Calculated properties

PBEsol on HSE06 geometries run on zirconium orthosilicate (space group I4_1/amd, No. 141), defect pair of H at an interstitial site and H at an interstitial site (H_i–H_i), charge +1, spin 1/2, about C1 symmetry, nucleus: H with 1 O at 0.99 Å, part of the defect, 2.6 Å from the atom with the most spin (remark: this charge is never the stable one) finished: isotropic component of the ¹H hyperfine tensor = 13.9 MHz, ¹H dipolar hyperfine coupling T (A∥ = a_iso + 2T) = 2.83 MHz, ∫(ρ↑ − ρ↓) dV over the atom's Voronoi cell = 0.015 electrons
r²SCAN on HSE06 geometries run on theta-aluminum oxide, defect pair of H at an interstitial site and an Al vacancy (H_i–V_Al), charge 0, spin 1, on the Al site with 4 O at a mean 1.77 Å, about C1 symmetry, nucleus: H with 1 O at 0.97 Å, part of the defect, 6.21 Å from the atom with the most spin finished: isotropic component of the ¹H hyperfine tensor = -0.03 MHz, ¹H dipolar hyperfine coupling T (A∥ = a_iso + 2T) = 1.60 MHz, ∫(ρ↑ − ρ↓) dV over the atom's Voronoi cell = 0.001 electrons
hybrid DFT (HSE06) run on wurtzite AlN (space group P63mc), Zr on Al's site next to interstitial H, charge -1, spin 1/2, about Cs symmetry, nucleus: H with 2 Al at 1.77 to 1.78 Å and 1 Zr at 1.85 Å, part of the defect, 1.85 Å from the atom with the most spin finished: isotropic component of the ¹H hyperfine tensor = -19.1 MHz, ¹H dipolar hyperfine coupling T (A∥ = a_iso + 2T) = -5.72 MHz, ∫(ρ↑ − ρ↓) dV over the atom's Voronoi cell = 0.069 electrons, s-projected spin magnetization within the atom's PAW sphere = -0.005 electrons, l = 1 component of the spin population in the atom's PAW sphere = 0.001 electrons
hybrid DFT (HSE06) run on alpha-quartz germania, defect pair of H at an interstitial site and an Y-for-Ge substitution (H_i–Y_Ge), charge +1, spin 1/2, about C1 symmetry, nucleus: H with 1 O at 0.99 Å, part of the defect, 2.55 Å from the atom with the most spin (remark: a lower, rearranged state exists) finished: isotropic component of the ¹H hyperfine tensor = 0.09 MHz, ¹H dipolar hyperfine coupling T (A∥ = a_iso + 2T) = 4.14 MHz, ∫(ρ↑ − ρ↓) dV over the atom's Voronoi cell = -0.001 electrons